compound & space group & theory & remark & result \\
\hline
BiO5Y2 & #14 & r2SCAN+rVV10 & - & formation energy with respect to competing phases 22 meV/atom; E_coh per atom 6.10 eV per atom \\
FePtSi2 & #11 & DFT-r2SCAN & - & formation energy with respect to competing phases -13 meV/atom \\
HgSiSF6 & P-1 & DFT-r2SCAN & with spin-orbit coupling & formation energy with respect to competing phases 93 meV/atom \\
Pa2GeS & P4/mmm & DFT-r2SCAN & - & formation energy with respect to competing phases 18 meV/atom; DOS(EF) 0.83 per eV per atom \\
O2PtRa2 & #139 & DFT-r2SCAN & with spin-orbit coupling & formation energy with respect to competing phases 41 meV/atom \\
ZnIn2SnO6 & Ibca & r2SCAN+rVV10 & - & formation energy with respect to competing phases 32 meV/atom; E_coh per atom 4.59 eV per atom \\
Al2As4BeGe2 & #5 & r2SCAN+rVV10 & - & formation energy with respect to competing phases 15 meV/atom; E_coh per atom 3.89 eV per atom \\
FeRuO4 & I41md & DFT-r2SCAN & - & formation energy with respect to competing phases -7 meV/atom \\
Na4(OCN)I3 & Pnma & DFT-r2SCAN & - & formation energy with respect to competing phases 62 meV/atom \\
CdFr4Po4Sr & #23 & r2SCAN+rVV10 & - & formation energy with respect to competing phases 47 meV/atom \\
I6Sr2Zn & #14 & DFT-r2SCAN & - & formation energy with respect to competing phases 3 meV/atom \\
Cu5O4 & #65 & r2SCAN+U & - & formation energy with respect to competing phases 87 meV/atom \\
Bi2Sb2Se5Te & #2 & r2SCAN+rVV10 & - & formation energy with respect to competing phases 27 meV/atom \\
CuMgO2 & C2/m & r2SCAN+U & - & formation energy with respect to competing phases 28 meV/atom \\
Se5Y2Zn2 & #8 & r2SCAN+rVV10 & - & formation energy with respect to competing phases 18 meV/atom \\
Cr4O20Si3Ti5 & #1 & r2SCAN+U & - & formation energy with respect to competing phases 30 meV/atom \\